DFT results

Formula & Space group & Theory & Result \\
\hline
HfZrW₄Mo₂C₆ & Pm, monoclinic & HSE & average DOS within approximately ±0.4 eV of the Fermi level 0.329 states/eV per atom \\
TiMoPbC (titanium molybdenum lead carbide) & P6₃mc, hexagonal & PET-OMat-S (machine-learned potential) & VRH shear modulus G 55.33 GPa; E_Hill 144.3 GPa; C11 201.7 GPa; C12 77.02 GPa; C13 87.76 GPa; C33 196.1 GPa \\